rock-salt NbC [Fm-3m], +2% biaxial strain in the (001) plane | MEAM (force field) | strain-induced change in total energy 15.97 meV atom⁻¹ | avg. in-plane stress (+ = tension) 10.34 GPa
SnNiHf half-Heusler, (001)-plane biaxial strain: +1.2% | DFT-PBEsol | strain-induced change in total energy 4.655 meV atom⁻¹ | avg. in-plane stress (+ = tension) 3.386 GPa